First-principles data

At the TM level, TaNbWMo (Imm2) (remark: doubtful: it includes the strain energy of another functional's geometry) shows a ΔE vs. P4mm order of 0.890 meV per atom.